DFT results

Formula	Method	Result
Si–vacancy pair in polar HfO2 (four-coordinated vacancy site, Δμ(O) = −1.5 eV)	DFT-HSE06	relaxation energy for the first trapped electron 1.37 eV; vertical excitation energy of the first trapped electron to the conduction band edge 3.25 eV; defect correlation energy U -0.380 eV
four-coordinate vacancy next to Sc in Y2O3 (Δμ(O) = −4 eV)	VASP (PBEsol, Makov-Payne)	relaxation energy for the first trapped electron 0.888 eV; vertical excitation energy of the first trapped electron to the conduction band edge 2.68 eV; E_b 0.484 eV